Simulation summary

YPtP2 (space group I-4m2, no. 119) / WC / volume per atom 18.4 Å³/atom
PNO (space group Cc, no. 9) / SCAN+rVV10 / volume per atom 12.3 Å³/atom
CaMg5P4 (space group P-3m1, no. 164) / SevenNet-l3i5+D3(BJ) (machine-learned potential) / single-crystal elastic constant C44 33.41 GPa / Poisson's ratio (Voigt–Reuss–Hill average) 0.334 / longitudinal wave velocity of the polycrystalline aggregate 6.630 km/s / polycrystalline shear wave velocity 3.313 km/s / θD from elastic constants 408.9 K
HgGa2S2Se2 (space group C2, no. 5), at p = 2 GPa / DFT-PBEsol / volume per atom 22.7 Å³/atom
WMn2Pt (space group P4/mmm) / DFT-r2SCAN / magnetic moment 0.98 μB/atom
Nb3AlC2N2 (space group P3m1) / DFT-PBEsol / N(E) within ~0.2 eV of EF 0.519 states/eV per atom
CdZrAg (space group P63/mmc, no. 194) / DFT (LDA) / volume per atom 18.5 Å³/atom
BaAl2S4 (space group Ama2, no. 40) / MACE-MPA-0 (machine-learned potential) (remark: without LO-TO splitting) / ω_max(Γ) 463 cm^-1
Sc4AlN5 (space group I4/m, no. 87) / HISS+SOC / calculated smallest valence-to-conduction band gap at the same k-point 2.855 eV / orientationally averaged effective hole mass (harmonic average) 0.385 m_0
InB3P3Sb (space group P3m1, no. 156) / DFT-r2SCAN / formation energy from the elements 0.11 eV/atom
YAuAgMg (space group F-43m, no. 216) / PET-OMat-S (machine-learned potential) / volume per atom 21.1 Å³/atom
Sc2CuAl (space group Amm2, no. 38) / DFT-PBEsol / formation energy from the elements -0.31 eV/atom